rev-vdW-DF2 predicts that the band of the symmetric C-H stretch of CH3 bonded to Si (2 modes per cell) at the reacting site after the step SiMe2(NMe2)2 → SiMe2(NMe2)* + NMe2* on α-Al2O3(0001) surface without adsorbates (1.4 nm² cell) (remark: such values missed their lab check in r2SCAN+rVV10; other bonds also changed, which the equation doesn't show; the product may have lower forms) has a harmonic freq. (intensity-weighted avg.) of 2908 cm⁻¹.
rev-vdW-DF2 predicts that CHCCHCO* dissociation into CHCCH* and CO* on the Al/Ru-terminated RuAl(110) surface (remark: this method missed its lab check) has an ETS − EIS, with the adsorbed reactant as initial state of 0.71 eV and an apparent activation energy relative to the gas-phase reactant of -3.61 eV.
PBEsol on r2SCAN geometries gives Cd diffusion via vacancies in WSi2 (I4/mmm) (on Si's site, paired with a vacancy of Si, rich limits set by the pure elements or spontaneous vacancies, ignoring other compounds) (remark: the same calculation in r2SCAN missed its lab check; may not be converged with the cell's size; diffusion in real samples may be far faster) an activation energy of diffusion with equilibrium vacancies, W-rich of 2.47 eV and an activation energy of diffusion with equilibrium vacancies, Si-rich of 3.14 eV.
r²SCAN gives Cu at the Σ5 (310)[001] symmetric tilt grain boundary in bcc W (substituting for W 1.2 Å from the boundary plane, one solute atom per 0.79 nm²) (remark: this method missed its lab check) a solute binding energy relative to a substitutional site in bulk W, negative if bound of -0.75 eV.